Simulation summary

Calculations on HgBeS2 [#122] (bands: hse06, direction: fastest, kelvin: 300, field: 100, length: 50, alpha: 0.34) with ensemble Monte Carlo (on r²SCAN's valleys corrected by HSE06, with an input set by hand) (remark: with an input chosen by hand) yield a peak electron drift velocity of 1.59 10⁷ cm/s, a field strength at which the electron drift velocity rises to 90% of its maximum of 66 kV/cm, an electric field at peak electron drift velocity of 86 kV/cm, a relative decrease in electron velocity between the peak-velocity field and twice that field of 35 %, an electron drift velocity under an applied field of 100 kV/cm of 1.54 10⁷ cm/s and an average carrier energy for electrons under a 100 kV/cm applied field of 0.416 eV.
Calculations on K2CuTaSe4 [#70] with ensemble Monte Carlo (on r²SCAN's valleys corrected by HSE06) yield a peak electron drift velocity of 0.27 10⁷ cm/s, a field strength at which the electron drift velocity rises to 90% of its maximum of 490 kV/cm, a μe along the field (Monte Carlo) of 7 cm²/Vs, an average carrier energy for electrons under a 100 kV/cm applied field of 0.047 eV, an average electron velocity over the first 50 nm at 100 kV/cm of 0.07 10⁷ cm/s and an electron drift velocity under an applied field of 100 kV/cm of 0.07 10⁷ cm/s.
Calculations on CaHg2Se2S [#36] (bands: hse06, direction: fastest, kelvin: 300, field: 100, length: 50, mass: 0.097) with ensemble Monte Carlo (on r²SCAN's valleys corrected by HSE06, with an input set by hand) (remark: with an input chosen by hand) yield a peak electron drift velocity of 1.77 10⁷ cm/s, a field strength at which the electron drift velocity rises to 90% of its maximum of 26 kV/cm, an electric field at peak electron drift velocity of 34 kV/cm, a relative decrease in electron velocity between the peak-velocity field and twice that field of 35 %, an electron drift velocity under an applied field of 100 kV/cm of 0.86 10⁷ cm/s and an average carrier energy for electrons under a 100 kV/cm applied field of 1.207 eV.
Calculations on KCu2TaS4 [#40] (bands: hse06, direction: fastest, kelvin: 300, field: 100, length: 50, screening: 0.0301) with ensemble Monte Carlo (on r²SCAN's valleys corrected by HSE06, with an input set by hand) (remark: with an input chosen by hand, with couplings borrowed from higher states) yield a peak electron drift velocity of 0.30 10⁷ cm/s, a field strength at which the electron drift velocity rises to 90% of its maximum of 280 kV/cm, an electron drift velocity under an applied field of 100 kV/cm of 0.16 10⁷ cm/s, an average carrier energy for electrons under a 100 kV/cm applied field of 0.056 eV, an average electron velocity over the first 50 nm at 100 kV/cm of 0.15 10⁷ cm/s and a μe along the field (Monte Carlo) of 18 cm²/Vs.
Calculations on delafossite CuGaO2 (bands: hse06, direction: fastest, kelvin: 300, field: 300, length: 50, screening: 0.161) with ensemble Monte Carlo (on r²SCAN's valleys corrected by HSE06, with an input set by hand) (remark: with an input chosen by hand, with imaginary phonons left out) yield a peak electron drift velocity of 1.78 10⁷ cm/s, a field strength at which the electron drift velocity rises to 90% of its maximum of 320 kV/cm, an electric field at peak electron drift velocity of 410 kV/cm, a relative decrease in electron velocity between the peak-velocity field and twice that field of 54 %, an electron drift velocity under an applied field of 300 kV/cm of 1.55 10⁷ cm/s and an average carrier energy for electrons under a 300 kV/cm applied field of 0.097 eV.
With ensemble Monte Carlo (on r²SCAN's valleys corrected by HSE06, with an input set by hand), we obtain for NaAlS2 [#122] (bands: hse06, direction: fastest, kelvin: 300, field: 100, length: 50, screening: 0.04) (remark: with an input chosen by hand) a peak electron drift velocity of 1.40 10⁷ cm/s, a field strength at which the electron drift velocity rises to 90% of its maximum of 57 kV/cm, an electric field at peak electron drift velocity of 83 kV/cm, a relative decrease in electron velocity between the peak-velocity field and twice that field of 20 %, an electron drift velocity under an applied field of 100 kV/cm of 1.37 10⁷ cm/s and an average carrier energy for electrons under a 100 kV/cm applied field of 0.331 eV.
Calculations on alpha-AgGaO2 [R-3m] with ensemble Monte Carlo (on r²SCAN's valleys corrected by HSE06) (remark: still rising where the simulation ends) yield a peak electron drift velocity of 2.54 10⁷ cm/s.
With ensemble Monte Carlo (on r²SCAN's valleys corrected by HSE06), we obtain for Cs2SiS3 [#12] (remark: still rising where the simulation ends) a peak electron drift velocity of 0.58 10⁷ cm/s.
With ensemble Monte Carlo (on r²SCAN's valleys corrected by HSE06, with an input set by hand), we obtain for ZnSc2O4 [#227] (bands: hse06, direction: fastest, kelvin: 300, field: 300, length: 50, height: 0.01) (remark: with an input chosen by hand) a peak electron drift velocity of 0.92 10⁷ cm/s, a field strength at which the electron drift velocity rises to 90% of its maximum of 1600 kV/cm, an electron drift velocity under an applied field of 300 kV/cm of 0.53 10⁷ cm/s, an average carrier energy for electrons under a 300 kV/cm applied field of 0.063 eV, an average electron velocity over the first 50 nm at 300 kV/cm of 0.51 10⁷ cm/s and a μe along the field (Monte Carlo) of 51 cm²/Vs.
Calculations on chalcopyrite CuAlS2 [I-42d] (bands: hse06, direction: fastest, kelvin: 300, field: 100, length: 50, height: 0.83) with ensemble Monte Carlo (on r²SCAN's valleys corrected by HSE06, with an input set by hand) (remark: with an input chosen by hand) yield a peak electron drift velocity of 1.53 10⁷ cm/s, a field strength at which the electron drift velocity rises to 90% of its maximum of 74 kV/cm, an electric field at peak electron drift velocity of 110 kV/cm, a relative decrease in electron velocity between the peak-velocity field and twice that field of 22 %, an electron drift velocity under an applied field of 100 kV/cm of 1.52 10⁷ cm/s and an average carrier energy for electrons under a 100 kV/cm applied field of 0.210 eV.
With ensemble Monte Carlo (on r²SCAN's valleys corrected by HSE06, with an input set by hand), we obtain for RhAs2 [#14] (bands: hse06, direction: fastest, kelvin: 300, field: 100, length: 50, screening: 0.001) (remark: with an input chosen by hand, still rising where the simulation ends) a peak electron drift velocity of 0.34 10⁷ cm/s.
With Monte Carlo on r²SCAN's valleys, we obtain for BaPd2S4 [#11] (bands: r2scan, direction: fastest, kelvin: 300, field: 20, length: 50) (remark: with imaginary phonons left out) a peak electron drift velocity of 0.51 10⁷ cm/s, a field strength at which the electron drift velocity rises to 90% of its maximum of 120 kV/cm, an electron drift velocity under an applied field of 20 kV/cm of 0.11 10⁷ cm/s, an average carrier energy for electrons under a 20 kV/cm applied field of 0.044 eV, an average electron velocity over the first 50 nm at 20 kV/cm of 0.11 10⁷ cm/s and a μe along the field (Monte Carlo) of 57 cm²/Vs.